Within r²SCAN, Zr₂CTl (P6₃/mmc) (at the lattice parameters of Zr₂CSn) is found to have a C33 of 260.2 GPa, a C44 of 78.03 GPa, a νH of 0.244, a vL (polycrystal) of 5.344 km/s, a vt (polycrystal) of 3.111 km/s and a Debye temperature derived from elastic moduli of 391.6 K.